Simulation summary

rev-vdW-DF2 gives the band of the bend of OH bonded to Si (mixed with the motion of the slab's own bonds; the higher in wavenumber of 2 such; one mode per cell) at the reacting site before the step O-H* + Si2Cl6 → O-Si(SiCl3)Cl2* + HCl (SiCl3 = trichlorosilyl) on amorphous SiO2 with 4.1 OH/nm² (slab model with a cell area of 1.5 nm²) (remark: such values missed their lab check in r2SCAN+rVV10; one small patch, and a learned potential made the glass; less sure, as it couples to atoms that were held) a wave number (harmonic) of 852 cm^-1.